| compound | space group | theory | width of the energy window where the principal components of Re ε differ in sign [eV] | chroma C* | CIELAB lightness | color coordinate a* | yellowness (b*) | minimum plasma frequency over polarization directions [eV] |
|---|---|---|---|---|---|---|---|---|
| NiSi2 | Fm-3m | r2SCAN | 0.00 | 7 | 73 | -1 | -7 | 5.37 |
| CaMgCu | Pnma | r²SCAN+rVV10 | 0.00 | 5 | 91 | -2 | 5 | 4.25 |
| PtTe | R-3m | r²SCAN+rVV10 | 0.00 | 7 | 83 | -2 | 6 | 5.08 |
| Zr2BBr2 | P-3m1 | r2SCAN | 0.81 | 17 | 56 | 15 | 7 | 0.54 |